Computed values

Task: estimate the LDA result for a rutile (100) TiO2/ZrO2 SL (2 and 2 cation planes in turn, stress-free, space group Pc, the ideal rutile cell's axes) (remark: not checked against measurements; undoped rutile TiO2 comes out much too soft).
Answer: mean Ti polar displacement along the a axis 0.000 Å, average b-axis polar displacement of titanium atoms 0.001 Å and mean polar displacement Δ_Ti along c 0.208 Å

Q: What does r2SCAN+rVV10 give for a (100) superlattice of rutile TiO2 and SnO2 (1 and 3 cation planes in turn, stress-free, space group P2, the ideal rutile cell's axes) (remark: not checked against measurements; undoped rutile TiO2 comes out much too soft)?
A: The mean Ti polar displacement along the a axis is 0.000 Å, the average b-axis polar displacement of titanium atoms is 0.000 Å, the mean polar displacement Δ_Ti along c is 0.178 Å and the polarization estimated from nominal ionic charges is 8.3 μC/cm².